First-principles data

formula; symmetry; system; theory; remark; result
HfNbO4; P-4m2; at 20 GPa; GGA-PBEsol; -; "unit-cell edge length a 3.465 angstrom; c 4.857 angstrom; crystal density 9.553 g cm⁻³; average nearest-neighbor distance ⟨d_NN⟩ 2.060 angstrom; minimum first-shell coordination distance d_min of Hf 2.069 angstrom; maximum distance from Hf to its first-shell neighbors 2.185 angstrom"
Mg5Hg; P2/m; -; revPBE+D3(BJ); doubtful: it includes the strain energy of another functional's geometry; heat of formation -0.09 eV per atom
Ti2NbTaSi4; Pmmm; -1.6% biaxial strain in the (010) plane; GGA-PBEsol; doubtful: the k-mesh, or the interpolation on it, may be too coarse; density of states N(E) averaged over approximately E_F ± 0.2 eV 0.532 states/eV per atom
Cd3H4O5; P-3m1; -; rev-vdW-DF2; -; "elastic stiffness coefficient c33 67.48 GPa; elastic stiffness coefficient c44 10.86 GPa; polycrystalline Poisson's ratio ν (Hill average) 0.336"